DFT results

With r²SCAN+rVV10, we obtain for a surface Ru atom (bonded to H and 9 Ru, and to C of the adsorbate; level with the adsorbate-free surface's top heavy atom) beside intact adsorbed butanal on bare Ru(0001) (coverage 0.99 per nm²) a d_Ru-H of 1.82 Å, a Ru-Ru bond length (min) of 2.60 Å, a length of the longest ruthenium–ruthenium bond of 2.74 Å and a Ru–C bond length to the adsorbate of 2.26 Å.